Relaxed structures from a DFT study of Ir(CH2CHCHCH2)Cp adsorbed on Ir(211) precovered with 7.7 NH per nm²

They can include metastable forms and reference structures, such as a clean host or a free molecule. Learned potentials proposed many of the starting structures, and made any amorphous part.

A slab (C9H25Ir121N14), relaxed in rev-vdW-DF2 with the first 60 atoms held:
169
Lattice="13.643 0 0 -2.7286 13.3674 0 0 0 27.5" pbc="T T F"
Ir 6.822 0 6
Ir -0.273 1.337 6
Ir 6.276 2.674 6
Ir -0.819 4.01 6
Ir 5.73 5.347 6
Ir -1.364 6.684 6
Ir 5.184 8.02 6
Ir -1.91 9.357 6
Ir 4.639 10.694 6
Ir -2.456 12.031 6
Ir 2.183 0.446 6.788
Ir 8.732 1.782 6.788
Ir 1.637 3.119 6.788
Ir 8.186 4.456 6.788
Ir 1.091 5.792 6.788
Ir 7.64 7.129 6.788
Ir 0.546 8.466 6.788
Ir 7.094 9.803 6.788
Ir 0 11.139 6.788
Ir 6.549 12.476 6.788
Ir 11.187 0.891 7.575
Ir 4.093 2.228 7.575
Ir 10.642 3.565 7.575
Ir 3.547 4.901 7.575
Ir 10.096 6.238 7.575
Ir 3.002 7.575 7.575
Ir 9.55 8.912 7.575
Ir 2.456 10.248 7.575
Ir 9.004 11.585 7.575
Ir 1.91 12.922 7.575
Ir 0 0 8.363
Ir 6.549 1.337 8.363
Ir -0.546 2.674 8.363
Ir 6.003 4.01 8.363
Ir -1.091 5.347 8.363
Ir 5.457 6.684 8.363
Ir -1.637 8.02 8.363
Ir 4.912 9.357 8.363
Ir -2.183 10.694 8.363
Ir 4.366 12.031 8.363
Ir 9.004 0.446 9.151
Ir 1.91 1.782 9.151
Ir 8.459 3.119 9.151
Ir 1.364 4.456 9.151
Ir 7.913 5.792 9.151
Ir 0.819 7.129 9.151
Ir 7.367 8.466 9.151
Ir 0.273 9.803 9.151
Ir 6.822 11.139 9.151
Ir -0.273 12.476 9.151
Ir 4.366 0.891 9.938
Ir 10.914 2.228 9.938
Ir 3.82 3.565 9.938
Ir 10.369 4.901 9.938
Ir 3.274 6.238 9.938
Ir 9.823 7.575 9.938
Ir 2.729 8.912 9.938
Ir 9.277 10.248 9.938
Ir 2.183 11.585 9.938
Ir 8.732 12.922 9.938
Ir 6.814 0.007 10.713
Ir 13.366 1.34 10.695
Ir 6.252 2.671 10.733
Ir 12.812 4.002 10.714
Ir 5.725 5.335 10.711
Ir 12.261 6.683 10.691
Ir 5.177 8.026 10.724
Ir 11.72 9.36 10.698
Ir 4.633 10.695 10.719
Ir 11.171 12.028 10.697
Ir 2.157 0.425 11.51
Ir 8.715 1.787 11.491
Ir 1.634 3.119 11.475
Ir 8.188 4.447 11.466
Ir 1.068 5.796 11.486
Ir 7.62 7.134 11.476
Ir 0.529 8.47 11.48
Ir 7.099 9.803 11.46
Ir -0.013 11.14 11.47
Ir 6.549 12.49 11.468
Ir 1.915 12.92 12.238
Ir 11.204 0.897 12.26
Ir 4.064 2.252 12.334
Ir 10.661 3.578 12.313
Ir 3.551 4.903 12.288
Ir 10.059 6.221 12.305
Ir 2.999 7.583 12.26
Ir 9.549 8.902 12.261
Ir 2.443 10.252 12.293
Ir 8.971 11.578 12.321
Ir 13.615 0.032 13.031
Ir -0.538 2.683 13.132
Ir 5.931 4 13.142
Ir -1.06 5.365 13.086
Ir 5.362 6.664 13.103
Ir 11.977 7.974 13.052
Ir 4.832 9.352 13.116
Ir 11.406 10.677 13.08
Ir 4.287 12.042 13.105
Ir 6.587 1.374 13.174
Ir 1.87 1.752 13.84
Ir 1.329 4.526 13.782
Ir 0.751 7.137 13.836
Ir 9.062 0.48 13.88
Ir 8.522 3.141 13.914
Ir 7.947 5.763 13.935
Ir 0.178 9.764 13.913
Ir -0.338 12.493 13.892
Ir 6.825 11.201 13.957
Ir 7.354 8.486 14.064
Ir 9.883 7.592 14.538
Ir 4.342 0.87 14.565
Ir 3.188 6.193 14.591
Ir 9.286 10.283 14.629
Ir 2.117 11.547 14.627
Ir 11.048 2.216 14.711
Ir 3.595 3.562 14.675
Ir 10.48 4.912 14.67
N 7.06 4.178 14.806
N 6.462 6.836 14.759
Ir 2.76 8.928 14.784
N 5.877 9.636 14.785
N -1.228 10.924 14.775
N 5.378 12.342 14.754
Ir 8.985 12.868 14.75
N 6.15 1.305 15.17
N 9.113 1.86 15.339
N 0.831 8.496 15.34
Ir -0.702 4.04 15.449
H 6.199 2.231 15.622
N 0.808 12.744 15.606
H 6.037 6.766 15.693
N 8.657 8.693 15.677
H 5.451 9.604 15.723
H -1.768 10.987 15.664
H 4.956 12.272 15.691
C 1.249 1.61 15.85
H 6.746 4.18 15.784
H 0.379 0.951 15.894
N 11.671 0.919 16.039
N 3.525 7.481 15.969
N 3.049 10.506 16.025
N 9.925 11.587 16.006
H 8.69 1.724 16.268
H 0.451 8.485 16.297
H 2.064 1.117 16.409
C 1.002 2.974 16.422
C 11.032 6.073 16.44
H -0.457 6.796 16.434
C 2.283 3.787 16.492
H 0.388 12.689 16.544
C -1.135 5.967 16.608
H 2.125 4.848 16.721
H 8.336 8.624 16.652
H 12.388 1.096 16.753
C 3.588 3.286 16.817
C 10.497 4.766 16.819
H 10.542 7.003 16.757
H 3.212 7.386 16.946
H 2.549 10.452 16.93
H 9.414 11.537 16.905
H 3.719 2.238 17.095
H 9.5 4.626 17.247
H 4.281 3.973 17.316
C 11.657 3.978 17.317
C -0.84 4.842 17.432
H 0.632 2.852 17.463
H 11.545 3.029 17.841
H 0.042 4.7 18.053

A slab (C9H25Ir121N14), relaxed in rev-vdW-DF2 with the first 60 atoms held:
169
Lattice="13.643 0 0 -2.7286 13.3674 0 0 0 27.5" pbc="T T F"
Ir 6.822 0 6
Ir -0.273 1.337 6
Ir 6.276 2.674 6
Ir -0.819 4.01 6
Ir 5.73 5.347 6
Ir -1.364 6.684 6
Ir 5.184 8.02 6
Ir -1.91 9.357 6
Ir 4.639 10.694 6
Ir -2.456 12.031 6
Ir 2.183 0.446 6.788
Ir 8.732 1.782 6.788
Ir 1.637 3.119 6.788
Ir 8.186 4.456 6.788
Ir 1.091 5.792 6.788
Ir 7.64 7.129 6.788
Ir 0.546 8.466 6.788
Ir 7.094 9.803 6.788
Ir 0 11.139 6.788
Ir 6.549 12.476 6.788
Ir 11.187 0.891 7.575
Ir 4.093 2.228 7.575
Ir 10.642 3.565 7.575
Ir 3.547 4.901 7.575
Ir 10.096 6.238 7.575
Ir 3.002 7.575 7.575
Ir 9.55 8.912 7.575
Ir 2.456 10.248 7.575
Ir 9.004 11.585 7.575
Ir 1.91 12.922 7.575
Ir 0 0 8.363
Ir 6.549 1.337 8.363
Ir -0.546 2.674 8.363
Ir 6.003 4.01 8.363
Ir -1.091 5.347 8.363
Ir 5.457 6.684 8.363
Ir -1.637 8.02 8.363
Ir 4.912 9.357 8.363
Ir -2.183 10.694 8.363
Ir 4.366 12.031 8.363
Ir 9.004 0.446 9.151
Ir 1.91 1.782 9.151
Ir 8.459 3.119 9.151
Ir 1.364 4.456 9.151
Ir 7.913 5.792 9.151
Ir 0.819 7.129 9.151
Ir 7.367 8.466 9.151
Ir 0.273 9.803 9.151
Ir 6.822 11.139 9.151
Ir -0.273 12.476 9.151
Ir 4.366 0.891 9.938
Ir 10.914 2.228 9.938
Ir 3.82 3.565 9.938
Ir 10.369 4.901 9.938
Ir 3.274 6.238 9.938
Ir 9.823 7.575 9.938
Ir 2.729 8.912 9.938
Ir 9.277 10.248 9.938
Ir 2.183 11.585 9.938
Ir 8.732 12.922 9.938
Ir 6.815 0.003 10.697
Ir 13.352 1.33 10.693
Ir 6.258 2.676 10.708
Ir 12.81 4.013 10.71
Ir 5.714 5.346 10.707
Ir 12.266 6.689 10.722
Ir 5.164 8.024 10.709
Ir 11.725 9.35 10.725
Ir 4.619 10.686 10.708
Ir 11.169 12.025 10.701
Ir 1.096 5.791 11.442
Ir -0.007 11.138 11.438
Ir 2.17 0.455 11.489
Ir 8.707 1.791 11.546
Ir 1.617 3.099 11.489
Ir 8.18 4.458 11.473
Ir 7.608 7.128 11.508
Ir 0.552 8.475 11.455
Ir 7.084 9.79 11.463
Ir 6.527 12.472 11.502
Ir 11.21 0.898 12.309
Ir 4.111 2.224 12.258
Ir 10.655 3.551 12.283
Ir 3.529 4.884 12.292
Ir 10.09 6.244 12.302
Ir 2.967 7.579 12.304
Ir 9.553 8.898 12.268
Ir 2.426 10.253 12.329
Ir 9.024 11.578 12.298
Ir 1.902 12.926 12.287
Ir 5.386 6.675 13.039
Ir 4.337 12.062 13.044
Ir -0.002 0.027 13.06
Ir 6.524 1.305 13.09
Ir 13.092 2.639 13.085
Ir 5.93 3.988 13.104
Ir 12.504 5.311 13.126
Ir 11.941 8.005 13.146
Ir 4.85 9.366 13.132
Ir 11.415 10.703 13.163
Ir 9.01 0.412 13.835
Ir 1.884 1.774 13.835
Ir 1.324 4.424 13.79
Ir 6.838 11.153 13.823
Ir -0.285 12.467 13.754
Ir 7.822 5.804 13.903
Ir 0.838 7.11 13.88
Ir 7.269 8.459 13.931
Ir 8.381 3.067 13.955
Ir 0.299 9.815 13.981
Ir 4.31 0.884 14.649
Ir 3.748 3.549 14.619
Ir 10.334 4.931 14.602
Ir 9.233 10.286 14.583
Ir 8.755 12.877 14.6
Ir 10.927 2.208 14.707
Ir 3.399 6.255 14.728
Ir 2.768 8.86 14.732
Ir 2.371 11.556 14.719
N 6.953 4.228 14.794
N -0.009 5.498 14.786
Ir 9.849 7.543 14.792
N -0.572 8.208 14.789
N 5.922 9.687 14.816
N -1.097 11.008 14.82
N 7.903 7.187 15.361
N 2.917 2 15.609
N 9.571 3.398 15.591
H 6.477 4.219 15.71
H -0.471 5.519 15.709
H -0.934 8.019 15.734
H 5.426 9.697 15.722
H -1.458 10.961 15.779
H 0.064 0.279 15.897
N 9.97 9.175 15.923
H -0.383 2.316 16.019
N 4.156 4.917 15.986
N 10.856 6.254 16.024
N 3.214 10.303 16.026
H 4.85 12.136 15.959
N 2.188 13.004 15.975
N 2.931 7.511 16.168
C 10.15 12.992 16.212
H 7.495 7.096 16.302
H 7.127 1.38 16.357
C 12.233 2.506 16.363
H 10.529 11.989 16.441
Ir 10.037 0.455 16.63
H 2.589 1.921 16.579
H 9.27 3.288 16.568
H 12.132 3.554 16.678
H 10.678 9.317 16.657
C 5.302 12.735 16.741
H 3.705 4.867 16.913
H 10.335 6.109 16.908
H 3.636 7.689 16.902
H 2.723 10.214 16.931
C 7.766 0.759 16.982
H 2.141 12.998 17
C 12.06 0.162 17.313
C 11.746 1.557 17.387
C 6.2 12.266 17.753
H 6.578 11.252 17.857
C 8.479 1.155 18.151
H 9.28 12.939 18.236
H 11.466 1.967 18.365
C 9.217 0.013 18.618
H 8.469 2.139 18.616
H 7.133 13.357 19.494
